Calculated properties

Formula & Space group & Case & Method & Remark & Result \\
\hline
Pd substituting for Cu in amorphous Cu₅₀Zr₅₀ & - & mean over sites & RPBE on r2SCAN geometries & not checked against measurements; a learned potential made the glass & substitution energy (against bulk Pd and bulk Cu) -0.89 eV \\
the reaction Ir(C2H4)(Cp)* → Ir(C2H4)* + (Cp)* on Ir(111) & - & - & optB88-vdW//rev-vdW-DF2 & the same calculation in rev-vdW-DF2 missed its lab check; an adsorbate's ring lies on the surface, and has nearly left its metal & activation barrier from the adsorbed reactant 0.35 eV \\
tetragonal strontium titanium oxide & - & Pt incorporated on the Ti sublattice, net spin 1 μB at charge +1 and 0 μB at charge 0 & DFT (r2SCAN) & depends on the cell's size; the host itself traps this carrier about as well; may include a distortion of the host itself; this method missed its lab check & transition level above valence band (+1/0) 0.20 eV; transition level below conduction band (+1/0) 2.10 eV \\
amorphous InGaZnO4 & - & O atom (bonded to 2 Ga and 1 Zn; 3.09 Å from the defect) at an O vacancy with one H 2.2 Å away (charge -1; as H on metal; the missing O was bonded to 1 Ga and 2 Zn; the metals nearest to the vacant site are Zn at 1.6 Å, Ga at 1.7 Å, Zn at 1.7 Å, Zn at 2.7 Å and Zn at 3.3 Å) & LAK on r2SCAN geometries & such values missed their lab check; a learned potential made the glass; it may ionize in a larger cell; metals trap two of the electrons, and in HSE06 such forms are almost never as stable as charge +1 & quadrupole coupling C_Q of ¹⁷O 3.92 MHz \\
wolfram (W) & Pm3̄n, no. 223 & Ga dissolved & RPBE on r2SCAN geometries & the same calculation in r2SCAN missed its lab check on differences between solutes & equilibrium activation energy of diffusion by vacancies, from its most stable site 5.99 eV \\
elementary step CH₃CH₂OH* → CH₃CHOH* + H* on CH₂CHCH₂-covered Rh(111) with 3.0 preadsorbed CH₂CHCH₂ per nm² & - & 1.01 nm² cell & RPBE//rev-vdW-DF2 & it binds differently on the clean surface & energy of the transition state less that on the clean surface, both relative to the gas 0.64 eV \\
sapphire (aluminium oxide) & - & defect pair of La incorporated on the Al sublattice and C incorporated on the O sublattice, charge -1, spin 1/2, about C1 symmetry, nucleus: Al with 5 O at 1.89 to 2.04 Å and 1 C at 1.96 Å, 1.96 Å from the atom with the most spin & DD-PBE0 on HSE06 geometries & - & quadrupole coupling eQVzz/h of ²⁷Al -14.1 MHz; net spin on the atom (in its Voronoi cell) 0.005 electrons \\
In-Ga-Zn oxide (amorphous, 3:1:1 metal atomic ratio) & - & O atom (neighbours In at 2.14 Å (which has 6 O), In at 2.20 Å (6 O), In at 2.20 Å (5 O), In at 2.24 Å (6 O)), defect-free, quenched sample 6, 1 eV broadening, energy scale calibrated to ZnO's measured peak & r2SCAN with half a core hole & not checked against measurements; a learned potential made the glass & peak cross-section of the O K-edge absorption (1st of 2 peaks) 1.50 Mb; peak cross-section of the O K-edge absorption (2nd of 2 peaks) 1.20 Mb \\
Co in place of Si at the (131) twin boundary in C54-phase TiSi₂ & - & 1.37 solute atoms per nm², with a the shortest axis and c the longest & DFT-PBEsol & not checked against measurements & segregation energy from the same sort of site in bulk TiSi2 (negative if bound) (most stable site) -1.48 eV \\
BN & F-43m & recoiling B atom, bonded to 4 N, 184-atom cell at 0 K, kicked along [1 1 0.17], 28° from pointing at a bonded neighbour, on a line that passes 0.3 Å from the B atom 2.5 Å ahead, one trajectory after a recoil of 51.4 eV & DFT (r2SCAN) & not checked against measurements & potential energy over the perfect crystal's (at the trajectory's highest frame) 40.40 eV \\
fifth transition state in the aqueous cleavage of the Si-N bond of Si(NH2)3-NHBH2 (a cluster model of SiBN) by water (helped by H3PO4) & - & 3 further explicit waters, etchant at 1 mol/L, associative path; at this point: H transfer & ωB97M-V/SMD//B3LYP-D4 & - & Si-N Wiberg bond order (bond to the leaving group) 0.48; intrinsic atomic orbital charge on the central Si 1.74 e; intrinsic atomic orbital charge on the leaving N -0.88 e \\
single interstitial Na atom in a-Ru₄₆W₂₈N₂₆ & - & relaxed from the largest voids, mean over sites & DFT (r2SCAN) & not checked against measurements; a learned potential made the glass; the glass settled further at some sites & solution energy (against bulk Na) 0.46 eV \\
hydroxylated anatase TiO2(001), with 4.7 terminal OH per nm² & - & C atom (in C7H20NSi, which has no bond to the surface; bonded to 3 H and Si; C-Si 1.87 Å) of reacted SiMe3(NEt2) (turned into C7H20NSi (with H from the slab, with no bond to the surface)), coverage 0.78 per nm² & r2SCAN ΔSCF on r2SCAN+rVV10 geometries & not checked against measurements; the real surface's full reconstruction is left out; other products may be lower & core-level C 1s binding-energy shift (relative to C bonded to 3 H and Si in gaseous SiMe3(NEt2)) 1.39 eV; initial-state part of the C 1s shift (relative to C bonded to 3 H and Si in gaseous SiMe3(NEt2)) 2.15 eV; final-state (screening) part of the C 1s shift (relative to C bonded to 3 H and Si in gaseous SiMe3(NEt2)) -0.76 eV \\
hydrogenated amorphous silicon carbide (a-SiC:H, 42 at.% H, Si₄₀C₄₄H₆₀ cell) & - & reaction Si-C + H2S → Si-SH + H-C of one molecule with one Si-C bond, at one 1.9 Å bond picked as typical, with the attacked Si bonded to 4 C, and the leaving C to 2 H and 2 Si at angles of 106°, 108° and 109° to the bond & rev-vdW-DF2 on r2SCAN+rVV10 geometries & barely checked against measurements; the glass is a bond-switching model; other bonds change too; probably about 0.2 eV too low, to judge by coupled cluster on molecules; the highest of 2 saddles & transition-state energy (relative to the free gas and the empty glass) 3.34 eV; activation barrier (from the molecule's lowest state beside the bond) 2.80 eV \\
in-plane Ag diffusion at the Rh(111)/TiN(111) coincidence interface (Ti-terminated TiN) & - & matched at 16:13 surface cells, rotated by 13.9°, TiN strained by -0.4% and -0.4% & RPBE & the same calculation in r2SCAN missed its lab check; an idealized interface; metastable, as the host can rebuild around the defect & activation energy including any defect formation (along [-101]) 2.91 eV; activation energy including any defect formation (along [1-21]) 2.91 eV; activation energy in the easiest direction minus the bulk's -0.29 eV; activation energy in the easiest direction minus the bulk's, plus the segregation energy -0.61 eV \\
monoclinic ZrO₂ of space group P21/c doped with Al at a 6.25% cation-site fraction and Cl at a 3.12% anion-site fraction & - & stress-free, one quasi-random Zr30Al2O62Cl2 cell & r2SCAN+rVV10 & - & effective coordination number of Cl 2.8; mean bond length of Cl 2.405 Å \\
(001)-oriented polar orthorhombic Hf₀.₅Zr₀.₅O₂ (space group Pca2_1) between short-circuited vanadium-terminated VN(111) electrodes & - & 8 cation planes thick, ordered alloy, rock-salt VN strained to fit the film, abrupt single-domain model, polarization counted from cubic fluorite, polarized from bottom to top, with one O moved from the film's outermost layer into the electrode at the bottom interface, one per 79 Å², neutral cell & r2SCAN+rVV10 & not checked against measurements; an electrode reconstructed; the defect may be spread over several sites & distance from the emptied site to the nearest Zr (after relaxation) 2.07 Å; distance from the emptied site to the nearest V (after relaxation) 1.98 Å; distance from the emptied site to the nearest O (after relaxation) 2.66 Å; distance from the emptied site to the nearest N (after relaxation) 2.78 Å; distance from the emptied site to the nearest Hf (after relaxation) 2.90 Å; distance from the moved O to the nearest V (after relaxation) 2.01 Å \\
hafnium dioxide (HfO₂) & - & O primary knock-on atom (PKA), monoclinic baddeleyite structure, axes a < b < c, β = 99°, bonded to 4 Hf, 192-atom cell at 0 K, kicked about 3° off [100], 61° from pointing at a bonded neighbour, on a line that passes 1.1 Å from the O atom 2.8 Å ahead & r2SCAN molecular dynamics & - & greatest kinetic energy of any other atom (after a recoil of 35.7 eV) 3.9 eV; greatest kinetic energy of any other atom (after a recoil of 39.1 eV) 4.1 eV; greatest kinetic energy of any other atom (after a recoil of 42.8 eV) 4.2 eV \\
3C-carborundum & F4̄3m, no. 216 & Cl incorporated on the C sublattice, charge +2, 1 unpaired electron, no free-carrier scattering, 1e20 defects/cm³ & PBEsol (partly with r2SCAN force constants) + T-matrix and Boltzmann transport & the same calculation in r2SCAN missed its lab check on dopants that give free carriers; the defect's scattering is probably a little low; leaves out scattering by the defect's spin or reorientation; may not be converged in the phonon mesh; from a small supercell, whose images affect the defect strongly & lattice thermal conductivity at 200 K 350 W/(m K); lattice thermal conductivity at 400 K 171 W/(m K); lattice thermal conductivity at 600 K 119 W/(m K) \\
nickel disilicide (NiSi₂) & Fm3̄m, no. 225 & random substitution of nickel by platinum, 2.9 per 100 lattice sites, or 9% of the Ni sites, atoms at rest, averaged over directions & LDA + Kubo-Greenwood on PBEsol geometries & - & residual resistivity 12.2 μΩ cm; residual resistivity per defect concentration 4.2 μΩ cm per % of sites \\
one hydrogen atom on free-standing monolayer hexagonal BN with a four-atom pore made by removing one N and its three neighbours & - & - & r2SCAN+rVV10 & r2SCAN+rVV10 missed the one such barrier measured; the atom falls into the opening, which then holds it; a hop in from further out wasn't calculated; leaving the opening costs more & barrier to pass through the sheet from where it lands 0.00 eV \\
C-type scandium(III) oxide & - & Co interstitial defect & hybrid DFT (HSE06) & a lower state may be missing; less sure for a partly filled d or f shell; the host's gap may be too narrow; this method missed its lab check & transition level above valence band (+3/+2) 1.16 eV; transition level below conduction band (+3/+2) 4.55 eV; transition level above valence band (+2/+1) 2.75 eV; transition level below conduction band (+2/+1) 2.96 eV; transition level above valence band (+1/-1) 5.47 eV; transition level below conduction band (+1/-1) 0.24 eV \\
amorphous In-Zn oxide (In:Zn = 1:3) & - & mean spectrum of 8 random O atoms, defect-free, quenched sample 5, 1 eV broadening, energy scale calibrated to ZnO's measured peak & LAK with a full core hole on r2SCAN geometries & such values missed their lab check; a learned potential made the glass & onset of the O K-edge absorption (where the cross-section reaches 0.25 Mb) 531.78 eV; centroid of the O K-edge absorption (over 528 to 548 eV) 538.50 eV; peak energy of the O K-edge absorption (the only peak) 534.0 eV \\
gallium mononitride (GaN) & - & Cr incorporated on the Ga sublattice, charge -1, spin 2, about C3v symmetry, nucleus: N with 4 Ga at 1.93 to 1.96 Å, 4.95 Å from the atom with the most spin, mean of 6 alike & r2SCAN on HSE06 geometries & in a test radical the isotropic part was over 25% off the all-electron value & isotropic ¹⁴N hyperfine coupling a 1.58 MHz; axial ¹⁴N hyperfine coupling b (A∥ = a + 2b) 0.09 MHz \\